Task: estimate the DFT (PBEsol) result for SiO2 in P1 (+1% biaxial strain in the (001) plane).
Answer: longest center-to-vertex distance in the Si coordination polyhedron 1.654 Å and strain perpendicular to the (001) plane -1.058 %

Task: estimate the DFT (PBE) result for PtPd2NiSi4 in Pm (+1.5% uniaxial strain along [010]).
Answer: longest center-to-vertex distance in the Si coordination polyhedron 2.917 Å and average lateral strain -0.590 %

Q: What does DFT (PBE) give for Cr2O4Si in Fddd, #70 (+1.5% uniaxial strain along [001])?
A: The longest center-to-vertex distance in the Si coordination polyhedron is 1.649 Å and the average lateral strain is -0.741 %.

Q: What does DFT (PBEsol) give for Pt3Si2Zn3 in Pmmm, #47 (at 4 GPa)?
A: The longest center-to-vertex distance in the Si coordination polyhedron is 2.777 Å and the volumetric strain is -2.166 %.